DFT results

With r²SCAN+rVV10, we obtain for ZrCoSn (space group P-62m) a transport spin polarization (negative if minority spins dominate) of 0.0 %, an rms Fermi velocity of 3.17 10⁵ m/s, a minimum plasma frequency over all directions of 0.87 eV, a ρ × λ of 50.8 10⁻¹⁶ Ω m², a ρ_0λ along the optimal transport axis of 20.3 10⁻¹⁶ Ω m² and a highest ρλ among the transport axes of 202.7 10⁻¹⁶ Ω m².
With r²SCAN+rVV10, we obtain for Mg₂AlC (space group P3̄m1, #164) a transport spin polarization (negative if minority spins dominate) of 0.0 %, an rms Fermi velocity of 8.95 10⁵ m/s, a minimum plasma frequency over all directions of 2.97 eV, a ρ × λ of 20.4 10⁻¹⁶ Ω m², a ρ_0λ along the optimal transport axis of 16.4 10⁻¹⁶ Ω m² and a highest ρλ among the transport axes of 39.4 10⁻¹⁶ Ω m².
With r²SCAN, we obtain for MoNiP₂ (space group P6₃/mmc, #194) a transport spin polarization (negative if minority spins dominate) of 0.0 %, a minimum plasma frequency over all directions of 3.34 eV, a largest principal plasma frequency of 3.51 eV, a ρ × λ of 20.8 10⁻¹⁶ Ω m², a ρ_0λ along the optimal transport axis of 20.1 10⁻¹⁶ Ω m² and a highest ρλ among the transport axes of 21.2 10⁻¹⁶ Ω m².
With r²SCAN, we obtain for Hg₂₄Pb₁₇Se₁₁ (space group Cm, #8) a transport spin polarization (negative if minority spins dominate) of 0.0 %, a largest principal plasma frequency of 4.04 eV, a ρ × λ of 38.9 10⁻¹⁶ Ω m², a ρ_0λ along the optimal transport axis of 25.8 10⁻¹⁶ Ω m² and an rms Fermi velocity of 7.48 10⁵ m/s.